Within PBEsol on HSE06 geometries, O on N's site next to a vacancy of N in β-Si3N4 (space group P63/m) (charge +1, spin 1/2, on the N site with 3 Si at a mean 1.73 Å and the N site with 3 Si at a mean 1.74 Å, about Cs symmetry, nucleus: N with 3 Si at 1.71 to 1.75 Å, 3.6 Å from the atom with the most spin, mean of 2 alike) (remark: this charge is never the stable one) is found to have an isotropic hyperfine parameter A_iso of ¹⁴N of 7.37 MHz, an axial part b of the ¹⁴N hyperfine interaction (A∥ = a_iso + 2b) of 1.20 MHz, an e²Qq/h (¹⁴N) of -2.15 MHz and a Voronoi atomic spin population ρ of 0.023 electrons.